Calculated properties

compound	space group	system	functional	remark	result
H-transfer step from adsorbed CH3CN to the Mo(110) surface, CH3CN* → CH2CN* + H*	-	-	harmonic transition-state theory on rev-vdW-DF2	this method missed its lab check on barriers	base-10 logarithm of the forward reaction rate constant in s⁻¹ at 200 °C 4.6; base-10 logarithm of the forward reaction rate constant in s⁻¹ at 300 °C 6.1; base-10 logarithm of the forward reaction rate constant in s⁻¹ at 400 °C 7.1; log10(k_rev/s⁻¹) at 300 °C, per site at unit coverages 7.3; log₁₀ of the surface reaction probability per collision from the gas phase at 300 °C 0.0
low quartz (silicon dioxide)	-	vacancy-F pair (VO–FO), charge 0, C1 symmetry, local vibrational mode: the only one, mainly a stretch of Si-F, in a phonon gap	r2SCAN	may lie within the host's longitudinal optical band	KE(defect F)/KE(mode) 0.47; kinetic energy distribution (KED) fraction for one silicon atom 1.59 Å from the defect's fluorine 0.44; inclination to the c axis of the motion of the fluorine atom in the defect 42 degrees
Si(100)-(2×1):H with one H on each dimer atom	-	etch step (*Si)2(*SiH)SiH + H2O(g) → (*Si)2(*SiH)Si(OH) + H2(g) (H2O replacing H), surface area of 1.18 nm² per cell	ωB97M-V//r²SCAN+rVV10	not checked against measurements	adsorption energy before reaction (negative if bound) -0.26 eV; reaction energy ΔE = E(separated products) − E(separated reactants) -0.53 eV; reaction energy before product desorption, relative to the separated reactants -0.62 eV; desorption energy of the volatile product 0.09 eV
bare (0001) face of ruthenium	-	full inhibitor layer of 1-hexene (bound by BuCHCH2 → C6H11* + ½ H2), surface cell area 1.57 nm², 4.4 molecules nm⁻²	r²SCAN+rVV10	the full layer's count is a toss-up	largest opening diameter after removal of the most weakly bound molecule 2.8 Å; θ_vdW 0.95; maximum opening diameter 1.5 Å; mean vertical distance from the surface to the molecules' topmost atoms 7.5 Å
CCN(ads) → CN(ads) + C(ads) on Ir(111)	-	-	harmonic transition-state theory on RPBE//rev-vdW-DF2	-	base-10 logarithm of the forward reaction rate constant in s⁻¹ at 200 °C -0.8; base-10 logarithm of the forward reaction rate constant in s⁻¹ at 300 °C 1.6; base-10 logarithm of the forward reaction rate constant in s⁻¹ at 400 °C 3.2; log10(k_rev/s⁻¹) at 300 °C, per site at unit coverages 5.5
low-density non-crystalline InGaZnO4 (mass density 5.24 g/cm³)	-	Zn atom (bonded to 4 O; 2.80 Å from the defect) at interstitial H (charge +1; as a hydroxyl; nearest metals Zn at 2.4 Å, In at 2.6 Å, Zn at 2.6 Å, Zn at 2.8 Å and In at 2.9 Å)	LAK on r²SCAN geometries	such values missed their lab check; a learned potential made the glass	⁶⁷Zn quadrupolar coupling constant C_Q -22.5 MHz
free-standing Hf0.5Zr0.5O2 slab (parent phase: polar orthorhombic Pca21, orientation: (010), cation layers: 4)	-	polar axis c, Hf and Zr in alternate planes, in-plane lattice relaxed, with areas as cut, bare	HSE06 on r²SCAN+rVV10 geometries	not checked against measurements; the k-mesh can miss a band edge	energy from the valence band maximum to the vacuum level (average of both surfaces) 8.21 eV; electron affinity averaged over both surfaces 3.04 eV; theoretical band gap (counting any surface states) 5.17 eV
beta-MgPd3	Pm-3m	-	r2SCAN	not checked against measurements	λ_ep 0.281; transport EPC constant λ_tr 0.294; logarithmic average phonon frequency ω_log 11.7 meV